ferroelectric orthorhombic hafnium dioxide, Zr–Zr complex (Zr_Hf–Zr_Hf), charge -1, spin 1/2, about C1 symmetry, nucleus: Zr with 7 O at 2.08 to 2.27 Å, part of the defect and with the most spin; PBEsol on HSE06 geometries (remark: the electron may be partly the host's own); spin-up minus spin-down electron count in the atom's Voronoi cell: 0.272 electrons
fcc Ir Σ5(001) twist GB with Si solute, dopant on Ir site, 2.71 dopant atoms/nm²; LAK + Landauer transport (remark: the same calculation in r2SCAN missed its lab check on pure metals' clean boundaries; may not be converged); change in specific resistance relative to the clean grain boundary: 0.087 fΩ m²; area-specific resistance: 0.711 fΩ m²; R̄: 58.6 %; Landauer conductance per unit cross-sectional area: 0.8246 ×10¹⁵ S/m²
Ta(110) (clean surface), Al atom (in AlCl2; bonded to 2 Cl, and to 3 Ta of the surface) of the adsorbed product of the step AlCl3 → AlCl2* + Cl*, areal coverage of 0.81 per square nanometer; r²SCAN ΔSCF on r²SCAN+rVV10 geometries (remark: not checked against measurements; the product may have lower forms); XPS chemical shift of Al 2p3/2 vs. Al bonded to 3 Cl in AlCl₃(g) (adsorbate-free surface work function added): -4.39 eV; aluminum 2p3/2 chemical shift (initial-state part, relative to aluminum bonded to 3 Cl in AlCl₃ vapour, after adding the work function of the surface without adsorbates): -1.00 eV; final-state (FS) term of the Al 2p3/2 CLS (ref. Al bound to 3 Cl in AlCl₃ gas, adsorbate-free surface WF added): -3.39 eV
the aqueous cleavage of the Si-O bond of Si(OSiH3)F2-OSiH3 (a cluster model of SiO2) by HF2⁻, 6 further explicit waters, etchant at 1 mol/L, associative path; ωB97M-V/SMD//B3LYP-D4 (remark: this method missed its lab check); maximum Gibbs energy rise from the reactants or any minimum to a later transition state at 25 °C: 30.8 kJ/mol; log10 of the reaction rate per bond in 1/s from the Eyring equation at 25 °C with 1 M etchant: 7.4; base-10 logarithm of the second-order rate constant per bond in L/(mol·s) from the Eyring equation at 25 °C and infinite dilution: 7.4